Calculations on the V_Ag[0] defect in Ag2MgBa3 (#123) (24-atom cell, from the pure elements) with DFT-HSE06 (remark: doubtful: it includes the strain energy of another functional's geometry) yield a ΔE_f of 0.56 eV.
With vdW-DF-C09, we obtain for AlWV (#156) (remark: doubtful: it includes the strain energy of another functional's geometry) an E_form of -0.12 eV/atom.
With HISS, we obtain for the (100) facet of SnFr2I4 (#139) (12.3 Å film) an electron affinity χ of 3.12 eV.
Calculations on Cr3V (#63) with DFT-PBEsol yield an E_form of -0.07 eV/atom.
Calculations on a sheet of Cu2MoSe4 (I-42m) (4 layers) with r²SCAN+rVV10 yield a CBM effective mass of 0.90 m0.
With DFT-HSE06, we obtain for the Ag_In[0] defect (10-fold site) in In8Ag4Sr (#12) (26-atom cell) a density of electronic states g(E) within roughly 0.4 eV on either side of the Fermi level of 0.276 states/eV per atom.
With DFT-r2SCAN, we obtain for Au substituting for Pd in Ti6PdIn (Pm-3) (1 in 4) an energy of substitution of -0.28 eV.
Calculations on AgGa2AsSeS (C2221) with PET-OMat-S (machine-learned potential) yield a bulk modulus of 55 GPa.